Computed values

PET-OMat-S (machine-learned potential) gives Li2BaSe2 [P-3m1] an E_f of -1.55 eV per atom.